Relaxed structures from a DFT study of O on As's site at the Al core of the 90° Shockley partial in AlAs (F-43m)

They can include metastable forms and reference structures, such as a clean host or a free molecule. Learned potentials proposed many of the starting structures, and made any amorphous part.

The defect in the dipole's cell (Al288As287O, charge -1), relaxed in r2SCAN:
576
Lattice="19.6482 -19.728 0.0167 22.0094 19.728 -0.0284 0 0 16.0645" pbc="T T T"
As 15.692 -13.565 0.025
Al 18.014 -12.742 0.021
As 10.994 -10.277 0.033
As 17.983 -10.275 0.015
Al 20.304 -9.454 0.01
Al 13.328 -9.437 0.011
As 20.34 -6.991 0.008
Al 29.49 -6.269 0.013
Al 15.719 -6.153 0.006
Al 22.66 -6.161 0.004
Al 8.614 -6.141 0.031
As 29.516 -3.85 0.003
As 8.53 -3.678 0.037
As 15.85 -3.694 0.002
As 22.79 -3.7 -0.002
Al 3.814 -2.868 0.019
Al 18.213 -2.871 0.002
As 38.188 -0.419 0.012
Al 1.122 0.413 0.019
Al 7.948 0.422 0.024
As 35.481 2.831 0.03
As 21.187 2.873 -0.008
Al 23.529 3.702 -0.01
Al 37.799 3.691 0.012
As 30.668 6.085 0.031
As 16.739 6.201 0
As 23.636 6.164 -0.003
Al 19.04 7.007 -0.004
Al 25.974 6.97 0.002
Al 33.001 6.953 0.019
As 26.002 9.439 0.003
As 19.057 9.46 0.003
Al 14.451 10.249 0.02
Al 21.361 10.284 -0.003
Al 28.331 10.262 0.016
As 21.318 12.744 -0.002
As 28.302 12.734 0.004
Al 16.689 13.553 0.017
Al 23.626 13.563 -0.003
As 23.516 16.024 -0.011
Al 18.846 16.856 0.006
As 36.226 -3.725 0.051
Al 31.769 -2.952 0.112
As 31.462 -0.586 0.103
As 3.467 -0.41 0.064
Al 35.808 0.351 0.113
Al 30.673 3.581 0.071
As 14.413 12.691 0.054
Al 13.967 0.612 0.254
Al 11.646 0.609 1.365
As 12.254 -3.575 1.862
Al 24.375 0.413 1.927
As 10.947 2.93 1.926
Al 6.51 3.744 1.9
As 17.025 -16.845 2.026
Al 19.341 -16.025 2.013
As 19.2 -13.567 2.019
As 26.088 -13.541 1.978
Al 14.49 -12.77 2.036
Al 21.508 -12.752 2.01
As 14.484 -10.283 2.025
As 21.462 -10.292 2.009
As 28.344 -10.269 1.993
Al 16.819 -9.453 2.026
Al 23.77 -9.474 2.001
Al 30.66 -9.505 2.006
Al 9.831 -9.413 2.043
As 30.646 -7.08 2.003
As 16.857 -6.98 2.028
As 23.785 -7.016 2.004
As 9.842 -6.914 2.036
Al 19.195 -6.163 2.019
Al 26.088 -6.187 2.002
Al 12.19 -6.065 1.959
As 5.038 -3.667 2.035
As 19.327 -3.698 2.022
As 26.175 -3.733 1.998
Al 21.67 -2.863 2.004
Al 28.482 -2.926 1.997
Al 14.699 -2.815 1.989
As 28.825 -0.484 2.014
As 22.01 -0.412 1.991
Al 17.536 0.414 2.03
Al 39.345 0.42 1.995
As 4.255 2.864 1.993
As 17.735 2.876 1.994
As 24.694 2.868 1.989
Al 27.081 3.648 1.987
Al 20.05 3.707 1.998
Al 13.215 3.803 1.968
As 27.148 6.129 2.002
As 34.168 6.073 2.021
As 13.291 6.236 2.001
As 20.169 6.167 2.003
Al 29.501 6.933 2.039
Al 8.726 7.026 1.957
Al 15.599 7.004 2.008
Al 22.485 6.996 2.003
As 15.607 9.446 2.019
As 29.519 9.43 2.023
As 22.519 9.46 2.006
Al 17.901 10.275 2.01
Al 24.839 10.284 2.007
As 17.858 12.726 2.012
As 24.811 12.752 2.007
Al 20.149 13.56 2.007
Al 27.132 13.591 2.011
As 20.037 16.014 1.998
Al 22.323 16.85 1.995
As 22.025 19.308 1.993
Al 32.915 -6.204 2.077
As 32.867 -3.763 2.142
Al 7.361 -2.786 2.069
Al 35.105 -2.804 2.06
As 15.261 -0.418 2.066
As 34.585 -0.428 2.064
Al 4.666 0.421 2.057
As 31.816 2.736 2.118
Al 34.233 3.56 2.05
As 7.051 -0.326 2.17
Al 31.242 0.303 2.294
As 11.784 -0.391 3.675
Al 11.194 -2.763 3.934
Al 27.673 0.398 3.92
Al 35.92 0.382 3.887
As 20.479 -16.854 4.039
Al 22.774 -16.025 4.036
As 15.712 -13.561 4.036
As 22.652 -13.574 4.025
Al 24.949 -12.758 4.012
Al 18.033 -12.745 4.031
As 10.994 -10.282 4.044
As 17.996 -10.281 4.027
As 24.9 -10.307 4.013
Al 20.317 -9.464 4.021
Al 27.195 -9.488 4.004
Al 13.318 -9.408 4.022
As 27.187 -7.053 4.007
As 20.345 -7.002 4.02
As 13.336 -6.912 4
Al 29.503 -6.328 4.009
Al 22.663 -6.177 4.013
Al 15.695 -6.122 4.032
Al 8.68 -6.012 4.043
As 29.495 -3.919 3.985
As 15.793 -3.652 4.042
As 22.779 -3.716 4.011
As 36.277 -3.735 4.023
Al 3.797 -2.873 4.036
Al 25.097 -2.881 4
Al 18.179 -2.85 4.024
As 3.473 -0.417 4.027
As 25.365 -0.427 3.992
As 38.275 -0.412 4.017
Al 1.147 0.419 4.017
Al 14.08 0.396 4.041
Al 20.9 0.423 4.024
As 28.218 2.825 4.027
As 35.526 2.848 4.037
As 14.302 2.869 3.965
As 21.185 2.879 4.009
As 7.556 3.022 4.001
Al 16.604 3.694 4.003
Al 23.529 3.704 3.994
Al 37.844 3.702 4.013
Al 9.855 3.793 3.961
As 9.865 6.235 3.958
As 16.714 6.153 4.012
As 23.644 6.172 4.006
Al 33 6.946 4.024
Al 12.16 7.03 4.004
Al 19.02 6.981 4.01
Al 25.982 6.988 4.003
As 19.048 9.439 4.012
As 12.155 9.461 4.01
As 26.022 9.466 4.011
Al 14.461 10.252 4.024
Al 21.353 10.273 4.014
Al 28.355 10.309 4.019
As 14.435 12.689 4.041
As 21.314 12.733 4.013
As 28.359 12.803 4.013
Al 16.713 13.546 4.021
Al 23.619 13.559 4.012
As 23.504 16.019 4.007
Al 18.89 16.859 4.01
As 8.71 -3.489 4.051
As 18.554 -0.405 4.084
Al 30.653 3.573 4.105
As 30.661 6.076 4.068
Al 31.718 -3.033 4.189
Al 8.054 0.626 4.277
As 31.248 -0.622 4.714
Al 10.368 0.605 5.387
As 28.929 -0.612 5.757
As 34.91 -0.455 5.942
As 19.199 -13.566 6.048
As 26.085 -13.533 6.045
Al 21.508 -12.75 6.041
Al 14.527 -12.729 6.038
As 14.498 -10.253 6.026
As 21.462 -10.291 6.035
As 28.347 -10.27 6.013
Al 23.77 -9.473 6.026
Al 30.656 -9.489 6.035
Al 9.829 -9.41 6.047
Al 16.832 -9.444 6.03
As 30.65 -7.057 6.037
As 16.868 -6.98 6.025
As 23.786 -7.016 6.024
As 9.837 -6.91 6.048
Al 19.203 -6.163 6.024
Al 26.092 -6.202 6.015
Al 12.186 -6.066 6.028
As 26.171 -3.753 6.011
As 5.014 -3.695 6.038
As 19.33 -3.704 6.02
As 12.242 -3.575 6.028
Al 28.49 -3.025 5.979
Al 21.669 -2.868 6.016
Al 35.149 -2.919 6.029
Al 7.324 -2.799 6.046
As 22.004 -0.418 6.029
Al 24.321 0.441 6.003
Al 39.391 0.43 6.011
As 4.246 2.875 6.049
As 10.963 2.94 5.95
As 17.706 2.874 6.029
As 24.669 2.89 6.012
Al 13.25 3.738 5.985
Al 20.036 3.697 6.017
Al 27.037 3.701 5.999
Al 34.32 3.683 6.045
As 13.288 6.187 5.998
As 20.161 6.16 6.02
As 27.132 6.167 6.021
As 34.213 6.155 6.033
Al 8.73 7.018 5.979
Al 15.589 6.991 6.019
Al 22.48 6.987 6.015
Al 29.484 6.966 6.044
As 15.604 9.437 6.029
As 22.514 9.451 6.021
As 29.512 9.454 6.031
Al 17.904 10.258 6.021
Al 24.835 10.271 6.019
As 17.87 12.707 6.017
As 24.801 12.737 6.019
Al 20.158 13.556 6.023
Al 27.12 13.571 6.016
As 20.053 16.014 6.018
Al 22.339 16.855 6.022
As 22.081 19.32 6.026
As 17.024 -16.843 6.065
Al 19.345 -16.025 6.071
Al 32.952 -6.275 6.08
As 32.925 -3.842 6.135
Al 14.654 -2.788 6.069
As 6.768 -0.39 6.127
Al 4.493 0.417 6.081
Al 17.353 0.424 6.078
As 31.979 2.818 6.138
Al 6.51 3.752 6.097
As 14.959 -0.337 6.201
Al 32.663 0.43 6.406
As 10.229 -0.412 7.685
Al 10.84 -2.793 7.947
As 25.54 -0.411 7.936
Al 27.935 0.417 7.86
Al 35.98 0.387 7.939
Al 24.952 -12.728 8.049
As 17.987 -10.271 8.044
As 24.917 -10.274 8.043
Al 20.308 -9.451 8.038
Al 13.327 -9.432 8.039
Al 27.215 -9.441 8.015
As 13.365 -6.954 8.016
As 20.343 -6.988 8.036
As 27.233 -6.992 8.024
Al 15.716 -6.15 8.035
Al 22.664 -6.159 8.026
Al 29.548 -6.209 8.038
As 36.282 -3.788 8.03
As 15.844 -3.691 8.03
As 22.792 -3.696 8.023
As 29.614 -3.749 8.027
Al 18.205 -2.869 8.033
Al 25.118 -2.858 8.007
As 18.555 -0.423 8.032
As 38.295 -0.432 8.018
Al 20.879 0.425 8.019
As 21.179 2.879 8.027
As 28.249 2.86 7.982
Al 23.518 3.712 8.021
Al 37.825 3.704 8.039
Al 9.87 3.773 7.965
Al 16.642 3.769 8.043
As 9.854 6.217 7.986
As 16.739 6.209 8.034
As 23.63 6.172 8.029
Al 12.158 6.991 8.005
Al 19.041 7.01 8.032
Al 25.967 6.981 8.033
Al 32.999 6.963 8.037
As 12.157 9.426 8.013
As 25.998 9.448 8.034
As 19.057 9.462 8.036
Al 14.459 10.226 8.044
Al 21.363 10.282 8.032
Al 28.328 10.269 8.041
As 21.322 12.741 8.035
As 28.298 12.74 8.031
Al 16.721 13.496 8.028
Al 23.631 13.561 8.032
As 23.523 16.022 8.032
Al 18.89 16.831 8.027
As 20.532 -16.844 8.096
Al 22.846 -16.017 8.112
As 15.697 -13.558 8.054
As 22.663 -13.564 8.06
Al 18.021 -12.737 8.051
As 10.993 -10.27 8.059
Al 8.607 -6.13 8.06
As 8.518 -3.665 8.066
Al 3.82 -2.865 8.062
As 3.477 -0.409 8.138
Al 1.145 0.421 8.094
Al 7.961 0.432 8.085
As 35.503 2.832 8.058
As 14.339 3.038 8.051
Al 30.657 3.624 8.086
As 30.659 6.113 8.053
As 14.433 12.666 8.078
Al 31.938 -3.019 8.203
As 7.621 2.9 8.173
Al 13.946 0.639 8.303
As 32.504 -0.614 8.696
Al 11.612 0.634 9.409
As 34.766 -0.608 9.829
As 12.256 -3.575 9.903
As 28.821 -0.47 9.912
As 21.458 -10.275 10.045
As 28.341 -10.247 10.022
Al 30.659 -9.512 10.032
Al 23.762 -9.44 10.035
As 30.645 -7.086 10.035
As 23.791 -6.987 10.033
Al 19.195 -6.161 10.045
Al 26.101 -6.172 10.027
Al 12.193 -6.066 9.996
As 19.328 -3.698 10.048
As 26.195 -3.715 10.016
Al 21.671 -2.861 10.029
Al 28.509 -2.928 10.023
Al 14.702 -2.821 10.023
As 22.015 -0.41 10.015
Al 24.375 0.426 9.963
Al 39.33 0.426 10.045
As 10.826 2.926 10.03
As 17.741 2.875 10.04
As 24.692 2.877 10.016
Al 20.054 3.708 10.041
Al 27.072 3.666 10.023
As 27.144 6.141 10.034
As 34.158 6.079 10.041
As 13.273 6.218 10.036
As 20.167 6.169 10.042
Al 15.587 6.986 10.044
Al 22.484 6.995 10.042
Al 8.72 7.056 9.984
As 29.516 9.443 10.049
As 22.517 9.459 10.044
Al 17.896 10.258 10.048
Al 24.838 10.28 10.045
As 24.809 12.748 10.045
Al 20.148 13.545 10.045
Al 27.132 13.579 10.045
As 20.033 16.002 10.044
Al 22.319 16.84 10.036
As 22.002 19.297 10.041
As 17.007 -16.845 10.069
Al 19.316 -16.017 10.069
As 19.19 -13.558 10.059
As 26.101 -13.541 10.065
Al 14.486 -12.769 10.062
Al 21.497 -12.733 10.057
As 14.481 -10.282 10.053
Al 16.817 -9.452 10.054
Al 9.831 -9.411 10.071
As 16.857 -6.981 10.055
As 9.843 -6.912 10.061
Al 32.939 -6.31 10.128
As 5.035 -3.677 10.077
Al 35.152 -3.039 10.055
Al 7.358 -2.814 10.114
As 15.238 -0.419 10.104
Al 4.631 0.432 10.136
Al 17.522 0.413 10.071
As 31.772 2.786 10.139
As 4.403 2.895 10.14
Al 34.21 3.575 10.055
Al 13.136 3.788 10.051
Al 29.493 6.953 10.068
As 15.599 9.428 10.055
As 17.856 12.711 10.055
As 32.899 -3.885 10.238
As 7.016 -0.33 10.22
Al 31.072 0.403 10.38
Al 6.699 3.767 10.353
As 11.749 -0.384 11.72
Al 27.727 0.388 11.915
Al 24.934 -12.704 12.043
As 24.886 -10.267 12.046
Al 27.19 -9.472 12.035
As 20.342 -6.995 12.049
As 27.183 -7.04 12.038
As 13.341 -6.916 12.032
Al 29.502 -6.324 12.041
Al 22.659 -6.162 12.042
As 29.494 -3.912 12.015
As 22.783 -3.704 12.035
Al 25.104 -2.874 12.025
Al 11.202 -2.773 11.976
As 25.404 -0.421 12.003
As 38.122 -0.425 11.989
Al 35.736 0.405 12
As 28.224 2.826 12.047
As 14.287 2.861 12.004
As 21.199 2.875 12.042
O 7.6 3.499 12.02
Al 16.597 3.692 12.04
Al 23.541 3.7 12.036
Al 37.808 3.69 12.04
Al 9.495 3.768 11.975
As 16.707 6.149 12.05
As 9.808 6.2 11.979
As 23.648 6.167 12.042
Al 12.125 6.987 12.031
Al 19.014 6.979 12.049
Al 25.986 6.981 12.047
As 12.129 9.425 12.039
As 26.024 9.459 12.048
As 28.36 12.792 12.048
As 23.488 16.004 12.049
Al 18.862 16.847 12.043
As 20.464 -16.861 12.077
Al 22.753 -16.027 12.073
As 15.688 -13.571 12.067
As 22.648 -13.568 12.059
Al 18.011 -12.745 12.064
As 10.996 -10.28 12.073
As 17.984 -10.281 12.058
Al 20.304 -9.456 12.053
Al 13.321 -9.41 12.054
Al 15.701 -6.128 12.063
Al 8.685 -6.039 12.077
As 36.258 -3.762 12.105
As 15.803 -3.659 12.07
As 8.716 -3.508 12.087
Al 3.782 -2.898 12.073
Al 18.188 -2.855 12.055
As 3.423 -0.447 12.066
As 18.567 -0.41 12.11
Al 1.1 0.408 12.067
Al 14.066 0.392 12.081
Al 20.917 0.419 12.058
As 35.467 2.856 12.051
Al 30.638 3.624 12.147
As 30.652 6.111 12.096
Al 32.999 6.951 12.058
As 19.039 9.437 12.057
Al 14.446 10.203 12.069
Al 21.346 10.267 12.052
Al 28.357 10.299 12.056
As 14.431 12.635 12.107
As 21.303 12.726 12.056
Al 16.702 13.512 12.071
Al 23.611 13.546 12.05
Al 31.717 -3.027 12.223
Al 8.133 0.293 12.335
As 31.217 -0.614 12.618
Al 10.431 0.692 13.455
Al 6.697 3.752 13.697
As 28.903 -0.629 13.789
As 10.844 3.046 13.9
As 26.101 -13.556 14.015
As 28.338 -10.259 14.043
Al 26.077 -6.204 14.049
As 26.148 -3.755 14.04
Al 28.47 -3.043 14.025
Al 24.37 0.423 14.048
Al 39.253 0.408 14.041
As 4.392 2.884 13.97
As 17.722 2.865 14.049
As 24.686 2.876 14.049
Al 20.048 3.692 14.047
Al 13.199 3.757 13.981
As 13.274 6.195 14.03
Al 8.724 7.041 14.001
Al 22.482 6.98 14.05
As 21.98 19.31 14.044
As 16.974 -16.855 14.084
Al 19.292 -16.033 14.081
As 19.177 -13.571 14.074
Al 14.522 -12.729 14.079
Al 21.486 -12.746 14.062
As 14.498 -10.255 14.06
As 21.445 -10.288 14.063
Al 23.749 -9.456 14.057
Al 30.651 -9.494 14.064
Al 9.833 -9.421 14.084
Al 16.83 -9.444 14.067
As 30.63 -7.068 14.07
As 16.87 -6.98 14.059
As 23.768 -7.005 14.055
As 9.844 -6.922 14.083
Al 32.926 -6.272 14.118
Al 19.205 -6.162 14.059
Al 12.193 -6.077 14.062
As 4.999 -3.729 14.068
As 19.339 -3.704 14.053
As 12.256 -3.585 14.058
Al 7.315 -2.876 14.085
Al 21.68 -2.868 14.051
Al 35.086 -2.913 14.1
Al 14.67 -2.801 14.099
As 34.822 -0.454 14.056
As 22.037 -0.421 14.056
Al 4.476 0.412 14.073
Al 17.369 0.416 14.104
As 31.961 2.845 14.136
Al 27.058 3.67 14.054
Al 34.287 3.689 14.095
As 27.142 6.144 14.06
As 20.163 6.155 14.052
As 34.209 6.161 14.067
Al 15.585 6.985 14.057
Al 29.489 6.96 14.097
As 15.597 9.429 14.078
As 22.512 9.444 14.055
As 29.514 9.448 14.071
Al 17.893 10.264 14.065
Al 24.833 10.26 14.055
As 17.851 12.717 14.081
As 24.795 12.723 14.053
Al 27.115 13.542 14.052
Al 20.14 13.562 14.061
As 20.019 16.023 14.06
Al 22.309 16.852 14.055
As 32.871 -3.847 14.182
As 6.735 -0.468 14.164
As 14.976 -0.353 14.22
Al 32.549 0.434 14.35
As 10.225 -0.399 15.691
Al 28.041 0.347 15.948
As 7.62 2.886 15.875
Al 22.838 -16.033 16.027
Al 24.945 -12.753 16.039
As 24.899 -10.302 16.046
Al 10.847 -2.793 15.962
As 25.576 -0.42 15.995
Al 20.898 0.418 16.045
As 28.272 2.816 16.031
As 14.34 3.018 16.018
Al 9.861 3.787 16.005
Al 16.642 3.759 16.047
As 9.851 6.227 16.009
Al 12.157 7.001 16.045
As 12.154 9.434 16.047
As 20.521 -16.852 16.056
As 22.655 -13.581 16.057
Al 27.193 -9.474 16.055
As 13.369 -6.959 16.05
As 27.185 -7.039 16.058
Al 25.115 -2.853 16.051
As 18.573 -0.427 16.058
